Computed values

anatase (titanium dioxide), gadolinium incorporated on the titanium sublattice / hybrid DFT (HSE06) / nearest-neighbor Gd-O distance (charge state +2): 2.12 Å / displacement of Gd from the lattice site in charge state +2: 0.15 Å / nearest-neighbor Gd-O distance (charge state +1): 2.15 Å / displacement of Gd from the lattice site in charge state +1: 0.14 Å